First-principles data

HSE06 gives CsRbK2Sb2O5 (space group Cm, #8) a calculated band gap of 4.01 eV.
r2SCAN predicts that CuRu2O6 (space group P321) has a formation energy of -0.98 eV/atom.
r2SCAN gives TaRu5 (space group Cmmm) a reflectance (450 nm) of 67 %, a reflectance (550 nm) of 65 %, a reflectance (633 nm) of 67 % and a reflectance (650 nm) of 67 %.
r2SCAN+rVV10 gives La3YSe6 (lanthanum yttrium selenide) (space group R-3, #148) a mean Bader basin volume (La) of 23.2 Å³, a mean Bader basin volume (Y) of 15.0 Å³ and a mean Bader basin volume (Se) of 39.8 Å³.